Compound & Space group & Case & measured & Theory & Remark & Result \\
\hline
YScN2 & R-3m & - & - & PET-OMat-S (machine-learned potential) & - & total energy with respect to the Cm-ordered phase -5.299 meV/atom \\
cubic HfTa$_2$ & Fd-3m & - & - & PBE & without LO-TO splitting & highest Γ-point phonon frequency 227 cm-1 \\
Al$_{3}$GaInP$_{5}$ & Imm2, orthorhombic & under biaxial strain of -1.2% in the (010) plane & - & r2SCAN & - & calculated smallest valence-to-conduction band gap at the same k-point 1.670 eV \\
stannite Cu$_2$ZnGeTe$_4$ & - & (100) plane strained biaxially by -1% & - & PBE & - & energy difference ΔE with respect to the unstrained lattice 1.205 meV/atom; avg. in-plane stress (+ = tension) -0.655 GPa \\
trigonal Cd$_2$SSe & P3m1 & - & - & PBE+D3(BJ) & - & softest optical mode frequency at q = 0 (negative if unstable) 33.00 cm-1 \\
rhombohedral Ti$_3$TaCo$_8$ & R3m & - & - & SevenNet-l3i5 (machine-learned potential) & - & incompressibility 189 GPa \\
rhombohedral Y$_2$Sc$_2$Al$_3$N$_7$ & R-3m & (0001) plane strained biaxially by +1.2% & - & PBE & - & energy difference ΔE with respect to the unstrained lattice 4.282 meV/atom; avg. in-plane stress (+ = tension) 5.217 GPa \\
rhombohedral Sc$_3$In$_2$N$_5$ & R-3m & (0001) plane strained biaxially by +1.2% & - & PBEsol & - & average electron effective mass 0.62 m_e \\
defect chalcopyrite ZnGa$_2$S$_4$ & - & (001) plane strained biaxially by +2% & unstrained ZnGa2S4 (defect chalcopyrite, I-4): a = 5.274, c = 10.44 Å (298 K, structure assignment uncertain), density 3.8 g/cm³ (structure assignment uncertain) & r2SCAN & - & unit-cell parameter a 5.413 Å; cell parameter along the c axis 10.18 Å; density ρ 3.708 g cm⁻³; mean nearest-neighbour (NN) spacing 2.296 Å; shortest Ga–neighbor distance in the first coordination shell 2.284 Å; d$_{max}$ from Ga to its first coordination shell 2.296 Å \\
ZrSnS4 & P2/m & -1% uniaxial strain along [001] & - & HSE06 & - & calculated VBM–CBM gap 0.6 eV \\
trigonal RuCu$_9$Al$_2$ & P-3m1 & at a pressure of 10 GPa & - & r2SCAN & - & relative change in volume ΔV/V$_0$ -5.212 % \\
orthorhombic Fe$_3$Co$_5$ & Pmm2 & - & - & MACE-MPA-0 (machine-learned potential) & - & modulus of rigidity (Hill average) 79.44 GPa; aggregate Young's modulus Y (VRH) 210.7 GPa; ν (Hill average) 0.326; polycrystalline longitudinal sound velocity 6.077 km/s; transverse wave speed c$_T$ in a polycrystalline solid 3.088 km/s; Debye temperature Θ$_D$ from the average sound velocity 456.3 K \\